Formula & Method & Remark & ΔE$_{r}$ (each adsorbed species calculated separately) [eV] \\
\hline
the reaction Al(N(CH3)2)2* → Al(N(CH3)2)* + N(CH3)2* on Al-terminated θ-CuAl2(001) & optB88-vdW//rev-vdW-DF2 & this method puts whole depositions too far uphill & 0.43 \\